[DFT (r2SCAN)] Li2CdTiO4 (space group I-42m): total magnetic moment per atom = 0.00 μB/atom
[DFT (r2SCAN)] AgCdVO4 (space group Pnma): total magnetic moment per atom = 0.00 μB/atom
[r2SCAN+rVV10] NiMo6Te8 (nickel molybdenum telluride) (space group P1, triclinic): total magnetic moment per atom = 0.00 μB/atom
[DFT (r2SCAN)] NbNi4As2 (niobium nickel arsenide) (space group P42/mnm, tetragonal): total magnetic moment per atom = 0.00 μB/atom